Within rev-vdW-DF2, the reaction IrI* → Ir* + I* on Al/Ir-terminated IrAl(110) is found to have a breaking Ir-I bond distance at the TS of 3.92 Å, an abs(ν_imag) at the TS, rigid slab of 12 cm⁻¹, a transition-state net Bader charge of the adsorbate of -1.43 e and a ZPE difference between transition state and initial state of -0.01 eV.